Computed values

TASK predicts that substitutional N on an O site near the amorphous Al2O3/amorphous InGaZn4O7 interface (6.4 Å from interface 1 in a-InGaZn4O7, coordinated by 1 Ga, 1 In and 2 Zn) (remark: one site in one model; a metastable level in HSE06; the glass itself may hold the carrier; a nearby site is lower; a lower state of another sort isn't counted; includes a wider rearrangement of the stack; not converged with the cell's size; the same calculation in HSE06 missed its lab check) has a (+5/+4) charge transition level above the VBM of amorphous InGaZn4O7 of 0.92 eV and a (+5/+3) charge transition level above the VBM of amorphous InGaZn4O7 of 0.20 eV.